{"compound": "P63/mmc Ti2AlN(0001) on P63/mmc Ti2AlC(0001)", "method": "r²SCAN+rVV10", "work of separation [J/m²]": 4.92, "shortest distance across the interface [angstrom]": 2.85, "contact potential difference Φ(Ti2AlN) − Φ(Ti2AlC) [eV]": -0.811}
{"compound": "Pm-3n Nb3Pt(110) on F-43m InSb(110)", "method": "r²SCAN+rVV10", "remark": "this method failed a lab check: work of separation", "work of separation [J/m²]": 2.68}
{"compound": "P4/mmm MnPd(001) on P4/mmm Ba2Nb5O9(001)", "method": "r²SCAN+rVV10", "work of separation [J/m²]": 2.08, "shortest distance across the interface [angstrom]": 2.06, "contact potential difference Φ(MnPd) − Φ(Ba2Nb5O9) [eV]": 1.17}
{"compound": "β-Mo2N(100) grown on orthorhombic Y3Ge5(001), fit 2", "method": "r²SCAN+rVV10", "work of separation [J/m²]": 3.17, "shortest distance across the interface [angstrom]": 2.12, "contact potential difference Φ(Mo2N) − Φ(Y3Ge5) [eV]": -0.389}
{"compound": "monoclinic Ta2Se3(10-1) grown on wurtz-stannite AgCd2GaS4(100)", "method": "r²SCAN+rVV10", "remark": "this method failed a lab check: work of separation", "work of separation [J/m²]": 0.344}
{"compound": "tetragonal TaP(103) grown on orthorhombic Ag3AsS4(010), fit 2", "method": "r²SCAN+rVV10", "remark": "this method failed a lab check: work of separation", "work of separation [J/m²]": 1.10}
{"compound": "cubic TiN(100) grown on tetragonal SrTiN2(001)", "method": "r²SCAN+rVV10", "remark": "this method failed a lab check: work of separation", "work of separation [J/m²]": 0.746}
{"compound": "tetragonal Mo5Si3(100) grown on cubic TiN(100)", "method": "r²SCAN+rVV10", "work of separation [J/m²]": 2.42, "shortest distance across the interface [angstrom]": 2.06, "contact potential difference Φ(Mo5Si3) − Φ(TiN) [eV]": 1.40}
{"compound": "cubic RbF(100) grown on hexagonal MoSe2(0001)", "method": "r²SCAN+rVV10", "work of separation [J/m²]": 0.245, "shortest distance across the interface [angstrom]": 3.57, "interfacial dipole shift [eV]": -0.616}
{"compound": "cubic SrO(100) grown on cubic PrN(100)", "method": "r²SCAN+rVV10", "work of separation [J/m²]": 1.68, "shortest distance across the interface [angstrom]": 2.59, "interfacial dipole shift [eV]": -1.20}
{"compound": "orthorhombic YCuS2(001) grown on SnSe(100) [Pnma]", "method": "r²SCAN+rVV10", "work of separation [J/m²]": 0.370, "shortest distance across the interface [angstrom]": 2.59, "interfacial dipole shift [eV]": 0.150}
{"compound": "I4/mmm Ba4Sb2O(001) on Fm-3m BaO(100)", "method": "r²SCAN+rVV10", "work of separation [J/m²]": 0.492, "shortest distance across the interface [angstrom]": 2.56, "interfacial dipole shift [eV]": 1.94}
{"compound": "hexagonal TaS2(0001) grown on zircon-type HfSiO4(100)", "method": "r²SCAN+rVV10", "remark": "this method failed a lab check: work of separation", "work of separation [J/m²]": 0.412}
{"compound": "tetragonal PrSF(001) grown on hexagonal MoSe2(0001)", "method": "r²SCAN+rVV10", "work of separation [J/m²]": 0.302, "shortest distance across the interface [angstrom]": 3.55, "interfacial dipole shift [eV]": 0.0431}
{"compound": "orthorhombic YF3(010) grown on α-BaCu2S2(100)", "method": "r²SCAN+rVV10", "work of separation [J/m²]": 0.882, "shortest distance across the interface [angstrom]": 2.56, "interfacial dipole shift [eV]": -0.223}
{"compound": "rhombohedral RbLuSe2(0001) grown on rhombohedral Al2O3(0001)", "method": "r²SCAN+rVV10", "work of separation [J/m²]": 0.472, "shortest distance across the interface [angstrom]": 2.72, "interfacial dipole shift [eV]": -1.38}